Calculated properties

Q: What does transition-state theory on r²SCAN+rVV10 give for the reaction Ru(tmm)(CO)3 → C7H5O3Ru* + H* (by C-H scission; Ru(tmm)(CO)3 = tricarbonyl(trimethylenemethane)ruthenium) at a full inhibitor layer of phenol (bound by phenol → C6H5O* + ½ H2; 2.5 per nm²) on clean Ru(0001) surface (1.57 nm² periodic slab, gas held at 10 Pa) (remark: not checked against measurements; with estimated vibrations)?
A: The log10(ν / s⁻¹) of the reaction out of the adsorbed state at 250 °C is 12.5 and the log10 of the forward rate constant from the adsorbed state (s⁻¹) at 250 °C is -6.9.